We ran DD-r²SCANH on AlAgSiTe$_2$Se$_2$ (C2, monoclinic) and found that its calculated band gap is 2.77 eV.
We ran r²SCAN+D3(BJ) on 1T-NbSe2 (P-3m1) (at 8 GPa) (remark: without LO-TO splitting) and found that its ω$_{max}$(Γ) is 333 1/cm.
We ran rVV10 on AsP (P$\bar{3}$m1, trigonal) (P = 2 GPa) (remark: without LO-TO splitting) and found that its ω$_{max}$(Γ) is 398 1/cm.
We ran rVV10 on SiAsS (P-1) and found that its bulk modulus B is 25 GPa.